First-principles data

Calculations on K2TaNbO6 in No. 160 with DFT-HSE06 yield a calculated energy band gap of 3.60 eV. In experiments on KTa0.5Nb0.5O3 (alloy), the band gap is 3.6 eV.
Calculations on the (100) surface of AuIn2 in P4/nmm (7.1 Å film) with PET-OMat-S (machine-learned potential) yield an E_surf of 0.34 J m-2.
Calculations on Li2VAlO4 in No. 10 with DFT-PBE yield a unit cell dimension a of 5.088 Å, a lattice constant b of 2.844 Å and a unit cell dimension c of 5.135 Å.
Calculations on In substituting for Ge (site 1 of 7) in PbGe7 in P3m1 (1 in 28) with DFT-PBE yield a density of electronic states g(E) within roughly 0.4 eV on either side of the Fermi level of 0.144 states/eV per atom.
With DFT-HSE06, we obtain for HgZn2SeTe2 in Cm (under +4.5% of biaxial strain in the (10-10) plane (on the ordered crystal's own axes)) a calculated widest DOS gap near the Fermi level EF of 0.602 eV and a calculated occupied-unoccupied gap of 0.602 eV.
Calculations on the (11-20) surface of GaAlNAs in P3m1 (5.3 Å film) with DFT (LDA) yield a VBM depth below vacuum of 5.15 eV.
Calculations on a two-dimensional (2D) nanosheet of Ga4SeS3 in No. 8 (layer count 3) with r²SCAN+rVV10 (remark: doubtful) yield an EA of 3.90 eV.
With DFT-PBE, we obtain for Ru substituting for Co in Co2ZrSi2 in I4/mmm (1 in 10) a density of electronic states g(E) within roughly 0.4 eV on either side of the Fermi level of 0.557 states/eV per atom.
With AM05, we obtain for a two-dimensional (2D) nanosheet of CdTiCl6 a VBM depth below vacuum of 7.73 eV.
With GFN1-xTB (tight binding), we obtain for B replacing C (site 6 of 6) in MoSi5C6 in No. 8 (1 of 18 replaced) a density of electronic states g(E) within roughly 0.4 eV on either side of the Fermi level of 0.242 states/eV per atom.
With DFT-PBE, we obtain for CuAu-ordered AlGaN2 a calculated widest DOS gap near the Fermi level EF of 2.845 eV and a calculated occupied-unoccupied gap of 2.845 eV.
With DFT-PBE, we obtain for In substituting for Mg in MgSnAs2 in R3m (1 in 7) (remark: doubtful) a density of electronic states g(E) within roughly 0.4 eV on either side of the Fermi level of 0.130 states/eV per atom.
With vdW-DF-cx, we obtain for Cl substituting for Te (site 1 of 2) in W4S3Se3Te2 in P3m1 (1 in 6) a calculated occupied-unoccupied gap of 0.000 eV.
With DFT-r2SCAN, we obtain for a neutral Hf-on-Zr antisite in a sheet of HfZrSe4 (24-atom cell, from the pure elements) a ΔEf of 0.04 eV.
Calculations on the (0001) surface of A-type Eu2O3 in P-3m1 (6.0 Å film) with DFT-PBE yield a mean NN distance of 2.345 Å, a film thickness (nucleus to nucleus) of 4.193 Å and a smallest interatomic separation of 2.276 Å.
With PET-OMAD-S (machine-learned potential), we obtain for the (0 0 1) facet of ZrB12 in No. 225 (7.4 Å thick film) an E_surf of 3.57 J m-2.
With DFT-PBE, we obtain for the (0 0 1) facet of ZrSi2 in No. 70 (11.2 Å thick film) a density of electronic states g(E) within roughly 0.2 eV on either side of the Fermi level of 0.459 states/eV per atom.
With MACE-MPA-0 (machine-learned potential), we obtain for a sheet of Sn3PbSe4 an E_form of -0.43 eV per atom.
Calculations on the (0001) facet of hcp Ti (11.5 Å thick film) with DFT-r2SCAN yield a work function φ of 4.59 eV. In experiments on it, the work function is 4.45 eV (hcp, (0001) face).
With vdW-DF-cx, we obtain for the (11-20) facet of MgCdZn2S4 in No. 160 (9.8 Å thick film) an EA of 3.39 eV.
Calculations on Sb substituting for Ge in Ni2GeO4 in Fd-3m (1 in 4) with DFT-PBEsol yield a unit cell dimension a of 8.293 Å, a ⟨d⟩ from the doped site to its 4 NNs of 2.007 Å and a per-atom volume change ΔV/V0 of 3.466 %.
With DFT-PBEsol, we obtain for Ge3SnSi2N8 in No. 6 (remark: doubtful: the cell and its end members may not have kept one structure) an excess enthalpy over a mechanical mixture of P-6 Ge3Si3N8 and P-6 Ge3Sn3N8 of 56.59 meV/atom.
Calculations on the (0 1 0) facet of Na2MnCl4 in No. 55 (17.6 Å thick film) with DFT-PBEsol yield a mean NN distance of 2.555 Å, a film thickness (nucleus to nucleus) of 16.29 Å and a smallest interatomic separation of 2.410 Å.
Calculations on ScInGa2O6 in No. 8 with DFT-PBEsol (remark: doubtful: it includes the strain energy of another functional's geometry) yield an excess enthalpy over a mechanical mixture of C2/m InGaO3 and C2/m ScGaO3 of 5.520 meV/atom.
With DFT-r2SCAN, we obtain for a neutral vacancy on the Sn sublattice in SnGeO4 in No. 13 (24-atom supercell) a M_tot per cell of 4 μ_B.
With PBE+D3, we obtain for a two-dimensional (2D) nanosheet of 2H beta-GaSe (layer count 2) a VBM depth below vacuum of 5.46 eV. In the lab, GaSe (phase not stated) shows an ionisation energy of 5.4 eV.
Calculations on N substituting for C (site 2 of 3) in ZrTa4C5 in R-3m (1 in 20) with DFT-PBEsol yield a density of electronic states g(E) within roughly 0.4 eV on either side of the Fermi level of 0.291 states/eV per atom.
Calculations on a sheet of PbFBr in P4/nmm (2 layers) with vdW-DF yield a VBM depth below vacuum of 7.37 eV.
Calculations on WNbS2Se2 in No. 187 with GFN1-xTB (tight binding) yield a density of electronic states g(E) within roughly 0.4 eV on either side of the Fermi level of 0.585 states/eV per atom.
With DFT-PBEsol, we obtain for SnSi7 in No. 156 a unit cell dimension a of 3.913 Å and a unit cell dimension c of 13.00 Å.
With PET-OMat-S (machine-learned potential), we obtain for the (110) surface of PtCuAl4 in Cmme (6.7 Å film) an E_surf of 1.10 J m-2.
With PBE+D3(BJ), we obtain for a neutral Se vacancy (site 1 of 3) in WMoSSe3 in P3m1 (24-atom cell, from the pure elements) a ΔEf of 3.08 eV.